DFT results

## ordered TiNb$_{0.5}$Ta$_{1.5}$N$_{3}$ (space group R3, no. 146)
r²SCAN results
DOS within ~0.4 eV of E$_{F}$: 0.387 states/eV per atom

## CdSc$_{4}$Zr (space group P4/mmm, no. 123)
r²SCAN results
DOS within ~0.4 eV of E$_{F}$: 1.313 states/eV per atom
maximum phonon frequency at Γ (simulation cell): 219.7 cm^-1

## IrCoCuAl$_{3}$ (space group P4mm, no. 99)
PBEsol results
DOS within ~0.4 eV of E$_{F}$: 0.290 states/eV per atom
spin polarization around the Fermi energy: -0.04 %
maximum local spin moment: 0.395 μ_B

## FeIr$_{5}$ (space group Cmmm, no. 65), +2.4% uniaxial strain along [100]
optB88-vdW results
DOS within ~0.4 eV of E$_{F}$: 1.086 states/eV per atom
maximum local spin moment: 2.491 μ_B

## Mg$_{4}$Pt$_{3}$AuAlGa (space group P1, no. 1)
HSE06 results
DOS within ~0.4 eV of E$_{F}$: 0.264 states/eV per atom

## MoSnS$_{3}$Se (space group C2/m, no. 12)
r²SCAN results
DOS within ~0.4 eV of E$_{F}$: 0.486 states/eV per atom

## Hf$_{3}$Au$_{6}$Zn$_{2}$Ga (space group Immm, no. 71)
r2SCAN+rVV10 results
DOS within ~0.4 eV of E$_{F}$: 0.310 states/eV per atom

## Al$_{7}$N$_{4}$Sb$_{3}$ (space group R3m, no. 160)
LDA results
remark: doubtful
DOS within ~0.4 eV of E$_{F}$: 0.199 states/eV per atom

## Sc$_{3}$AuIn$_{2}$ (space group P4/mmm, no. 123)
TM results
DOS within ~0.4 eV of E$_{F}$: 0.840 states/eV per atom

## TaV$_{5}$Pd$_{4}$ (space group Cmmm, no. 65)
PBEsol results
remark: doubtful: it relaxed to a cell whose proportions differ from the given one's by over 8%
DOS within ~0.4 eV of E$_{F}$: 0.945 states/eV per atom
VRH shear modulus G: 60.02 GPa
E$_{Hill}$: 163.9 GPa
maximum phonon frequency at Γ (simulation cell): 278.4 cm^-1
mixing enthalpy with respect to I4/mmm Ta$_{3}$Pd$_{2}$ and I4/mmm V$_{3}$Pd$_{2}$: 50.91 meV/atom
Poisson's ratio (Voigt–Reuss–Hill average): 0.365

## ReO3 (space group P4/mmm)
MS1 results
DOS within ~0.4 eV of E$_{F}$: 0.217 states/eV per atom
energy relative to the Pm-3m phase: -3.26 meV/atom

## Zr2Pt2S2Te3Se3 (space group Cm)
r2SCAN+D3(BJ) results
DOS within ~0.4 eV of E$_{F}$: 0.195 states/eV per atom
mixing enthalpy with respect to Pm ZrPtSSe$_{3}$ and Pm ZrPtSTe$_{3}$: 22.80 meV/atom